Computed values

* Rb2CuAsO4 (space group P21/m): hybrid DFT (HSE06) calculated band gap 3.51 eV
* MoMnGaC (space group P63mc): r2SCAN + SOC magnetic anisotropy constant -0.69 MJ/m³, magnetic anisotropy energy -0.21 meV per magnetic atom, spin magnetisation 0.50 T
* Ca$_{3}$RhZn (space group Pmmn): DFT (r2SCAN) shear modulus 12.8 GPa, Young's modulus 33.8 GPa, Poisson ratio 0.33, density 3.62 g/cm³, hydrostatic bulk modulus 29.8 GPa, universal anisotropy index 6.8
* TiMnAl (space group Amm2): DFT (r2SCAN) elastic constant (C44) 96.5 GPa, elastic constant (C55) 69.1 GPa, elastic constant (C66) 71.8 GPa
* CsDy(SO$_{4}$)$_{2}$ (space group P$\bar{3}$): DFT (r2SCAN) nearest neighbours (S–O) 1.45 Å, nearest neighbours (Dy–O) 2.23 Å, nearest neighbours (Cs–O) 3.25 Å
* Gd$_{2}$Sc$_{2}$Ga$_{2}$O (space group I4/mmm): DFT (r2SCAN) volume 20.6 Å³ per atom
* HfRu$_{4}$Zn$_{2}$Ge (space group P4/mmm), 99Ru Mössbauer effect: DFT (r2SCAN) isomer shift against Ru metal (Ru) -0.47 mm/s, quadrupole coupling (Ru) -0.16 mm/s, field gradient Vzz (Ru) -2.09 ×10²¹ V/m², field gradient's asymmetry (Ru) 0.42
* Fr$_{2}$Ag$_{2}$HfSe$_{4}$ (space group C222): r2SCAN+rVV10 distance to the next valence band 0.12 eV
* PaPuO$_{4}$ (space group I4$_{1}$/amd): r2SCAN+U volume 13.5 Å³ per atom
* Pd$_{3}$Zn (space group Pmmn): DFT (r2SCAN) states at the Fermi level per eV per atom of its element (Pd 4d) 0.76, states at the Fermi level per eV per atom of its element (Zn 3d) 0.007
* Sr2MgIr4Sb3 (space group P-4m2): DFT (r2SCAN) permittivity at 633 nm (ε1) 1.3, permittivity at 633 nm (ε2) 16
* PbYCuSe3 (space group Cmcm): DFT (r2SCAN) electron mass (along b) 0.46 m_e, electron mass (along a) 0.46 m_e, electron mass (along c) 1.4 m_e
* MoCoGe (space group Pnma): DFT (r2SCAN) field gradient Vzz (Mo) 4.47 ×10²¹ V/m², field gradient's asymmetry (Mo) 0.79, quadrupole coupling size (Mo) 2.38 MHz, highest NQR line (Mo) 0.650 MHz, field gradient Vzz (Co) 1.50 ×10²¹ V/m², field gradient's asymmetry (Co) 0.29
* Ni$_{5}$PdCu$_{6}$ (space group Immm): DFT (r2SCAN) mean Bader basin volume (Ni) 11.1 Å³, mean Bader basin volume (Pd) 15.0 Å³, mean Bader basin volume (Cu) 10.9 Å³
* Sr$_{2}$RhPtSn$_{4}$ (space group Amm2): DFT (r2SCAN) shear modulus 28.5 GPa, Young's modulus 74.2 GPa, Poisson ratio 0.30, density 7.92 g/cm³, hydrostatic bulk modulus 58.1 GPa, universal anisotropy index 1.1
* MgZn$_{17}$In (space group R3m): DFT (r2SCAN) formation energy 0.03 eV per atom
* Ba$_{3}$ZnSi$_{3}$ (space group Imm2): DFT (r2SCAN) mean Bader charge (Ba) 1.16 e, mean Bader charge (Zn) -0.20 e, mean Bader charge (Si) -1.10 e
* SrHf(AsO4)2 (space group P-3): hybrid DFT (HSE06) calculated band gap 5.83 eV
* ScHf2Pd2 (space group P4/mbm): DFT (r2SCAN) states at Fermi level with spin-orbit coupling 0.85 per eV per atom
* NaSm$_{3}$Ti$_{2}$Sb$_{2}$O$_{14}$ (space group C2/m): hybrid DFT (HSE06) (remark: 4f levels left out) calculated least direct gap 4.05 eV, calculated band gap with spin-orbit coupling 4.00 eV, calculated least direct gap with spin-orbit coupling 4.00 eV
* Ni$_{4}$Ta$_{2}$O$_{9}$ (space group P$\bar{3}$c1): r2SCAN+U hole mass (in the ab plane) 5.6 m_e, hole mass (along c) 14 m_e
* SrNiBi2 (space group C2/m): r2SCAN+rVV10 nearest neighbours (Ni–Bi) 2.59 Å, nearest neighbours (Bi–Bi) 3.23 Å, nearest neighbours (Sr–Ni) 3.23 Å
* TlOsF$_{6}$ (space group R$\bar{3}$m): DFT (r2SCAN) electrons per atom (filled shells, F 2p) 5.5, band centre from the valence band top (filled shells, F 2p) -4.00 eV
* LaMnCuGe$_{2}$ (space group I$\bar{4}$m2): DFT (r2SCAN) mean interband ε2 from 800 to 2500 nm 22
* CaNiCuSi (space group R3m): DFT (r2SCAN) states at the Fermi level 0.38 per eV per atom
* La$_{3}$Au$_{2}$In (space group P4/mmm): DFT (r2SCAN) interband ε2 (3 eV) 7.1, interband ε2 (5 eV) 7.8
* Cu$_{2}$Au$_{2}$Se$_{7}$ (space group P$\bar{1}$): r2SCAN+rVV10 gap slope with pressure -52.2 meV/GPa, calculated gap slope with log volume 0.99 eV, calculated least direct gap slope with log volume 2.35 eV, hydrostatic bulk modulus 18.9 GPa
* BaRuZnH$_{6}$ (space group P312): hybrid DFT (HSE06) calculated least direct gap 2.35 eV, calculated band gap with spin-orbit coupling 1.98 eV
* BiTiS$_{2}$ (space group P2/c): DFT (r2SCAN) volume 22.0 Å³ per atom
* NbO$_{2}$ (space group C2/m): DFT (r2SCAN) colour CIELAB (L*) 60, colour CIELAB (a*) -9, colour CIELAB (b*) 13, colour CIELAB (C*) 16
* ZrMo$_{3}$ (space group P4/mmm): DFT (r2SCAN) nearest neighbours (Mo–Mo) 2.74 Å, nearest neighbours (Zr–Mo) 2.87 Å
* Y$_{3}$Rh (space group Cmcm): DFT (r2SCAN) electrons per atom (filled shells, Y 4d) 2.0, band centre from the Fermi level (filled shells, Y 4d) -1.57 eV, electrons per atom (filled shells, Rh 4d) 8.4, band centre from the Fermi level (filled shells, Rh 4d) -2.66 eV